{"formula": "BiTeS", "sg": "C2/m", "case": "(110) slab, 4.1 Å film", "xc": "LDA", "remark": "doubtful", "work function [eV]": 4.39}
{"formula": "GeSiC", "sg": "I-4m2", "case": "(100) slab, 5.0 Å film", "xc": "HSE06", "work function [eV]": 5.12}
{"formula": "TaTiGe", "sg": "I4/mmm", "case": "(001) slab, 14.1 Å film", "xc": "MGGAC", "work function [eV]": 3.67}
{"formula": "Ni3Si4", "sg": "R-3m", "case": "(10-11) surface, 9.3 Å film", "xc": "MVS", "work function [eV]": 5.05}
{"formula": "IrFe2", "sg": "C2/m", "case": "(110) slab, 10.5 Å film", "xc": "r2SCAN", "work function [eV]": 4.34}
{"formula": "In3Ag2", "sg": "P4/mbm", "case": "(100) slab, 3.7 Å film", "xc": "mBEEF", "remark": "doubtful", "work function [eV]": 3.98}
{"formula": "WSSe", "case": "Sb substituting for W (next to 4 S and 2 Se) in a sheet, 12.5% Sb", "xc": "PBEsol", "work function [eV]": 5.08}
{"formula": "Y5ZrN6", "sg": "C2/m", "case": "(010) surface, 15.3 Å film", "xc": "r2SCAN+SOC", "work function [eV]": 2.52}
{"formula": "Al3NiY", "sg": "Pnma", "case": "(010) slab, 4.0 Å film", "xc": "PBEsol", "work function [eV]": 3.87}
{"formula": "LaSrTeSe", "sg": "R3m", "case": "(11-20) slab, 6.6 Å film", "xc": "r2SCAN+rVV10", "work function [eV]": 2.52}
{"formula": "ordered GeSe0.5Te0.5", "case": "Li-for-Ge substitution (3-fold site) in a sheet, 5.56% Li", "xc": "SG4", "remark": "doubtful", "work function [eV]": 4.19}
{"formula": "YB2C2", "sg": "I4/mcm", "case": "(101) slab, 8.5 Å film", "xc": "r2SCAN+D3(BJ)", "work function [eV]": 3.15}
{"formula": "AlZnMg3", "sg": "C2/m", "case": "(110) slab, 8.4 Å film", "xc": "HSE06", "work function [eV]": 3.52}
{"formula": "AlPtY2", "sg": "P4/mmm", "case": "(110) slab, 7.5 Å film", "xc": "r2SCAN", "work function [eV]": 3.61}
{"formula": "CoScC2", "case": "(100) slab, about 12 Å thick", "xc": "HISS", "work function [eV]": 3.65}
{"formula": "ordered LaAs0.5Sb0.5", "case": "(110) slab, about 9 Å thick ({100} on the underlying cubic axes), with Sc for the outermost La", "xc": "TM", "remark": "doubtful", "work function [eV]": 4.53}